{"formula": "Br-covered Si(001)-2×1", "case": "neutral Bi atom on Si's site, 2.36 nm² cell", "xc": "r²SCAN+rVV10", "average Bi–host bond length for Bi in the sixth atomic layer [angstrom]": 2.63, "mean Bi–host bond distance at a ninth-layer site [angstrom]": 2.62, "mean Bi–host bond length at a top-layer site stripped of its Br [angstrom]": 2.72}